Computed values

hydroxylated monoclinic HfO2(-111), with 2.3 terminal OH and 2.3 bridging OH per nm², Br atom (bonded to Hf of the surface; accepting 2 H bonds from O) of reacted HBr (split into Br (on Hf) and H (on O)), coverage 0.76 per nm² / r²SCAN+rVV10 (remark: other products may be lower) / bond length Br-Hf (to the surface) 2.75 Å / shortest hydrogen-bond length from H to its acceptor (accepted from O) 2.21 Å / height above the adsorbate-free surface's top heavy atom 0.7 Å